DFT results

Calculations on V6TeSe [P-3] with MACE-MPA-0 (machine-learned potential) yield an energy of formation of -0.11 eV/atom.
With revTPSS, we obtain for MgLaYAl [P-43m] (remark: doubtful: it includes the strain energy of another functional's geometry) an energy of formation of -0.26 eV/atom.
Calculations on IrCu3Al4 [P4/mmm] with rMS-RPBEl (remark: doubtful: it includes the strain energy of another functional's geometry) yield an energy of formation of -0.41 eV/atom.
With LDA, we obtain for TiAgCu2 [Pmm2] (remark: doubtful: it includes the strain energy of another functional's geometry) an energy of formation of 0.12 eV/atom.
With GGA-PBEsol, we obtain for Ba2SrS3 [P-3m1] an energy of formation of -2.15 eV/atom.
With MACE-MPA-0 (machine-learned potential), we obtain for Pt8CuAg [P4/m] an energy of formation of -0.01 eV/atom.
With MS2, we obtain for KFeAlH6 [P312] (remark: doubtful: it includes the strain energy of another functional's geometry) an energy of formation of -0.31 eV/atom.
With HSE, we obtain for GdNiBi2 [P4/nmm] (remark: doubtful: it includes the strain energy of another functional's geometry) an energy of formation of -0.57 eV/atom.